ordered Cd₀.₅Hg₀.₅C₂N₂Se₀.₅S₁.₅ in P1
functional: HSE06
remark: doubtful: it includes the strain energy of another functional's geometry
formation energy referenced to the I-4 phases of CdHgC₄N₄Se₄ and CdHgC₄N₄S₄: -0.206 meV/atom